Computed values

With rev-vdW-DF2, we obtain for an adlayer of acac on Si-terminated CoSi2(111) (1.49 nm² cell, acac: acetylacetonate) (remark: the surface itself rearranges; a forced packing, past saturation) a WF at 6.1 per nm² of 4.20 eV and a q$_{Bader}$ per adsorbate (average, 6.1 nm⁻²) of -0.90 e.
With rev-vdW-DF2, we obtain for an adlayer of CHC on Mo(110) (1.12 nm² cell) a WF at 6.2 per nm² of 4.28 eV, a q$_{Bader}$ per adsorbate (average, 6.2 nm⁻²) of -1.21 e, a WF at 7.1 per nm² of 4.19 eV and a q$_{Bader}$ per adsorbate (average, 7.1 nm⁻²) of -1.19 e.
Calculations on a freestanding [0001]-oriented nanowire, 0.76 nm in diameter, of molybdenum phosphide (MoP) [P$\bar{6}$m2] (10 atoms per unit cell, composition Mo$_5$P$_5$) with RPBE on rescaled r2SCAN geometries (remark: this method missed its lab check on elements' work functions) yield an electron work function of 4.16 eV.
Calculations on atomic iodine adsorbed as a layer on Al-terminated Ni$_2$Al$_3$(10$\bar{1}$1) (slab area 1.21 × 10⁻¹⁴ cm² per cell) with rev-vdW-DF2 yield a WF at 5.8 per nm² of 4.73 eV, a q$_{Bader}$ per adsorbate (average, 5.8 nm⁻²) of -0.67 e, a WF at 6.6 per nm² of 4.76 eV, a q$_{Bader}$ per adsorbate (average, 6.6 nm⁻²) of -0.67 e, a WF at 7.4 per nm² of 4.84 eV and a q$_{Bader}$ per adsorbate (average, 7.4 nm⁻²) of -0.65 e.
With rev-vdW-DF2, we obtain for CN adsorbed on Ir(111) (slab area 1.03 × 10⁻¹⁴ cm² per cell) a WF at 5.8 per nm² of 7.05 eV, a q$_{Bader}$ per adsorbate (average, 5.8 nm⁻²) of -0.43 e, a WF at 6.8 per nm² of 7.60 eV, a q$_{Bader}$ per adsorbate (average, 6.8 nm⁻²) of -0.40 e, a WF at 7.8 per nm² of 8.06 eV and a q$_{Bader}$ per adsorbate (average, 7.8 nm⁻²) of -0.37 e.
Calculations on an adlayer of CHC on Si-terminated MnP-type RhSi(011) (axes b < a < c) (1.58 nm² cell) with rev-vdW-DF2 (remark: the surface itself rearranges; lies above a mixture of thinner and denser layers in rev-vdW-DF2) yield a WF at 5.1 per nm² of 4.28 eV, a q$_{Bader}$ per adsorbate (average, 5.1 nm⁻²) of -1.11 e, a WF at 7.6 per nm² of 3.98 eV and a q$_{Bader}$ per adsorbate (average, 7.6 nm⁻²) of -0.79 e.
Calculations on platinum (111) surface, bare before adsorption, with 1.2 × 10¹⁴ Cl atoms/cm² adsorbed (periodic surface cell, 0.80 nm² in area) with r2SCAN+rVV10 (remark: r2SCAN+rVV10's magnetism here may be an artefact; this method missed its lab check on level shifts) yield an E$_{vac}$ − E$_F$ of 5.61 eV and a work function change upon surface modification of -0.18 eV.
With PBEsol on rescaled r2SCAN geometries, we obtain for a freestanding 1.84-nm-thick (010)-oriented thin film of nickel monosilicide (NiSi) [Pnma] (slab of 11 atomic layers, ordered O adlayer (3.5 atoms/nm²) on the top surface) (remark: this method missed its lab check on elements' work functions) a WF (avg. of top and bottom faces) of 4.94 eV.
Calculations on Hf adatom layer on Hf/N-terminated HfN(100) (slab area 1.03 × 10⁻¹⁴ cm² per cell) with rev-vdW-DF2 (remark: the program warned about an electronic state) yield a WF at 1.0 per nm² of 2.84 eV, a q$_{Bader}$ per adsorbate (average, 1.0 nm⁻²) of 0.20 e, a WF at 9.7 per nm² of 4.16 eV, a q$_{Bader}$ per adsorbate (average, 9.7 nm⁻²) of 0.23 e, a WF at 12.7 per nm² of 4.15 eV and a q$_{Bader}$ per adsorbate (average, 12.7 nm⁻²) of 0.13 e.
With r2SCAN+rVV10, we obtain for a full inhibitor layer of 1,3-diisopropylimidazol-2-ylidene (bound by IiPr → C9H15N2* + ½ H2) on clean ruthenium (0001) surface (1.9 molecules per nm² in a 1.57 nm² surface cell) a work function φ of 2.59 eV.
Calculations on a free-standing 2.38 nm thick (111) film of Au [Fm-3m] (10 atomic layers) with RPBE on rescaled r2SCAN geometries (remark: this method missed its lab check on elements' work functions) yield an electron work function of 4.96 eV.
Calculations on a freestanding 0.2-nm-thick (111)-oriented thin film of cobalt (Co) [Fm$\bar{3}$m] (1-atom-thick layer) with DFT-PBEsol (remark: this method missed its lab check on elements' work functions) yield an electron work function of 5.15 eV.
Calculations on CoAl(110) slab with Al/Co termination and a PF$_3$ adsorbate layer (slab area 0.91 × 10⁻¹⁴ cm² per cell) with rev-vdW-DF2 (remark: at best metastable in rev-vdW-DF2; a forced packing, past saturation) yield a WF at 7.7 per nm² of 5.54 eV and a q$_{Bader}$ per adsorbate (average, 7.7 nm⁻²) of -0.25 e.
Calculations on a freestanding 2.33-nm-thick (100)-oriented thin film of titanium nitride (TiN) [Fm$\bar{3}$m] (11-atomic-layer-thick film) with DFT-r2SCAN (remark: this method missed its lab check on elements' work functions) yield an electron work function of 2.80 eV.
With rev-vdW-DF2, we obtain for an adlayer of CN on Co/Si-terminated CoSi(100) (1.17 nm² cell) a WF at 0.9 per nm² of 5.15 eV, a q$_{Bader}$ per adsorbate (average, 0.9 nm⁻²) of -0.96 e, a WF at 5.1 per nm² of 6.33 eV, a q$_{Bader}$ per adsorbate (average, 5.1 nm⁻²) of -0.93 e, a WF at 6.8 per nm² of 6.33 eV and a q$_{Bader}$ per adsorbate (average, 6.8 nm⁻²) of -0.94 e.
With PBEsol on rescaled r2SCAN geometries, we obtain for a freestanding [100]-oriented nanowire, 1.06 nm in diameter, of tantalum (Ta) [Im$\bar{3}$m] (16 atoms in one repeat length) (remark: this method missed its lab check on elements' work functions; run without spin, though it may be magnetic) an electron work function of 4.09 eV.
Calculations on a pseudomorphic V overlayer on Ir(111) (θ = 2 ML) with r2SCAN+rVV10 yield a work function, φ of 4.36 eV, a closest film–substrate contact to Ir, first film layer of 2.60 Å, a QTAIM (Bader) charge per atom of the first layer of 0.59 e, an unsigned Hirshfeld spin moment per atom in the outermost layer of 1.29 μB and a surface-layer d-band centre with respect to the Fermi level of 0.66 eV.
With rev-vdW-DF2, we obtain for CH$_3$O adsorbed on Ni(111) (slab area 0.85 × 10⁻¹⁴ cm² per cell) a WF at 5.9 per nm² of 3.18 eV, a q$_{Bader}$ per adsorbate (average, 5.9 nm⁻²) of -0.55 e, a WF at 7.1 per nm² of 3.22 eV, a q$_{Bader}$ per adsorbate (average, 7.1 nm⁻²) of -0.55 e, a WF at 8.3 per nm² of 3.35 eV and a q$_{Bader}$ per adsorbate (average, 8.3 nm⁻²) of -0.54 e.
With r2SCAN+rVV10, we obtain for Cr adatom on free-standing graphene with a 21.8° tilt grain boundary of pentagon-heptagon pairs (adsorbed state, 96-atom supercell of the sheet) a WF, atom side of 3.76 eV.
With rev-vdW-DF2, we obtain for an adlayer of (CH$_3$)$_3$CN on the Si termination of Mo$_3$Si(110) (slab area 2.03 × 10⁻¹⁴ cm² per cell) a WF at 3.4 per nm² of 3.52 eV, a q$_{Bader}$ per adsorbate (average, 3.4 nm⁻²) of -1.20 e, a WF at 3.9 per nm² of 3.44 eV and a q$_{Bader}$ per adsorbate (average, 3.9 nm⁻²) of -1.18 e.
Calculations on an adlayer of CHC on Si-terminated tetragonal MoSi2(112) (1.24 nm² cell) with rev-vdW-DF2 (remark: the surface itself rearranges; at best metastable in rev-vdW-DF2; a forced packing, past saturation) yield a WF at 12.9 per nm² of 3.54 eV and a q$_{Bader}$ per adsorbate (average, 12.9 nm⁻²) of -1.52 e.
Calculations on pseudomorphic Mo on bare WC(0001), ending in W (1 monolayer) with r2SCAN+rVV10 yield a work function, φ of 4.46 eV, a closest film–substrate contact to W, first film layer of 2.57 Å, a QTAIM (Bader) charge per atom of the first layer of -0.05 e, an unsigned Hirshfeld spin moment per atom in the outermost layer of 0.00 μB and a surface-layer d-band centre with respect to the Fermi level of -0.09 eV.
With rev-vdW-DF2, we obtain for AlCl adsorbed on W(110) (slab area 1.14 × 10⁻¹⁴ cm² per cell) (remark: lies above a mixture of thinner and denser layers in rev-vdW-DF2) a WF at 3.5 per nm² of 5.41 eV, a q$_{Bader}$ per adsorbate (average, 3.5 nm⁻²) of 0.55 e, a WF at 5.3 per nm² of 5.75 eV, a q$_{Bader}$ per adsorbate (average, 5.3 nm⁻²) of 0.54 e, a WF at 11.4 per nm² of 5.02 eV and a q$_{Bader}$ per adsorbate (average, 11.4 nm⁻²) of 0.52 e.
Calculations on one Sb atom on suspended graphene with a tetravacancy of one C and its three nearest neighbours, mono-H-terminated at all 6 rim atoms (adsorbed state, 74-atom supercell of the sheet) with r2SCAN+rVV10 yield a WF, atom side of 4.09 eV.